DFT results

[PBEsol] Ca₆GaAu₇ [R3], near pair: mean density of states in a window of roughly ±0.4 eV centred on E_F = 0.458 states/eV per atom
[HSEsol] Ta₂CrS₆ [C2/m]: calculated E_gap = 0.0 eV
[HSE06] TaPt₂(001) [Pnma], slab thickness = 4.3 Å: workfunction = 4.1 eV
[PBEsol] TaRhCoZn(110) [F4̄3m], slab thickness = 4.2 Å: mean density of states in a window of roughly ±0.2 eV centred on E_F = 0.552 states/eV per atom, highest spin moment of any atom = 0.000 μ_B
[r²SCAN] ScCu4P2 [R-3m]: V/N = 13 Å3/atom
[r²SCAN] MnRhAs(112̄0) [P6₃mc], slab thickness = 4.0 Å: calculated E_gap = 0.0 eV
[r²SCAN+D3(BJ)] ordered Zr₀.₇₅Ti₀.₂₅Se₂ [R3̄m], In on the Zr site (InZr), site fraction 1/6: substitution energy E_sub = 3.9 eV
[HISS] HgPtCl₆ [C2/m], free-standing 2D crystal, 2 ML: calculated E_gap = 3.2 eV
[PBEsol] Tl₃Cu₃Ta₂S₈ [P1], As on the S site (AsS) (site 1 of 4), site fraction 1/16: substitution energy E_sub = 2.1 eV
[r²SCAN+D3(BJ)] ordered Sn₀.₅Ge₀.₅Se₂ [P4̄2c]: directional harmonic mean hole mass ⟨1/m_h*⟩⁻¹ = 0.384 m_e
[EAM (force field)] AuCuAg2 [P4/mmm]: V/N = 16 Å3/atom
[vdW-DF] MoVS₃Se [P1], Ta on the Mo site (Ta_Mo) (next to 4 S and 2 Se), site fraction 1/4: mean density of states in a window of roughly ±0.4 eV centred on E_F = 0.594 states/eV per atom, spin polarization P close to the Fermi level = -3.94 %, total spin magnetic moment of the cell = 1.576 μ_B, highest spin moment of any atom = 0.517 μ_B
[HSE06] Ni₂Mn₃O₈ [C2/m], Sb on the Ni site (SbNi), site fraction 1/8: calculated highest occupied to lowest unoccupied eigenvalue gap = 1.142 eV, total spin magnetic moment of the cell = 23 μ_B, highest spin moment of any atom = 3.374 μ_B
[r²SCAN] infinite-layer CaCuO₂, Ga on the Cu site (GaCu), site fraction 1/8: substitution energy E_sub = -1.7 eV
[r²SCAN] Cu₃ZnF₈ [Cm], Sb on the Cu site (SbCu) (site 2 of 3), site fraction 1/9: mean density of states in a window of roughly ±0.4 eV centred on E_F = 0.148 states/eV per atom, spin polarization P close to the Fermi level = -100 %, total spin magnetic moment of the cell = 7 μ_B, highest spin moment of any atom = 0.730 μ_B
[r²SCAN+rVV10] KPbIrH6 [P3m1]: formation enthalpy = -0.2 eV atom⁻¹
[PBEsol] ScPd₂Cu [I4/mmm]: formation enthalpy = -0.7 eV atom⁻¹
[PBEsol+U] Na₄NpO₅ [I4/m], F on the O site (FO) (6-fold site), site fraction 1/15: total spin magnetic moment of the cell = 4 μ_B, highest spin moment of any atom = 1.938 μ_B
[PBEsol] Sn2CdTeS2 [Cmcm]: formation enthalpy = -0.4 eV atom⁻¹
[HSE12s] potassium metathioborate(112̄0) [R3̄c], slab thickness = 7.8 Å: calculated smallest direct gap = 3.928 eV
[PBEsol] RuSnSe(010) [P2₁/c], slab thickness = 9.4 Å: mean density of states in a window of roughly ±0.2 eV centred on E_F = 0.637 states/eV per atom
[optB88-vdW] SrCa₂Ag₉ [C2/m], neutral antisite Ca on the Ag sublattice (CaAg) (site 1 of 3), 36 atoms per supercell, pure elements as reference (remark: doubtful: it includes the strain energy of another functional's geometry): energy of formation = 0.9 eV
[r²SCAN+SOC] Ni₂In₂Bi [P3m1]: mean density of states in a window of roughly ±0.4 eV centred on E_F = 0.489 states/eV per atom
[LAK] HfPdBi [P6̄2m]: mean density of states in a window of roughly ±0.4 eV centred on E_F = 0.596 states/eV per atom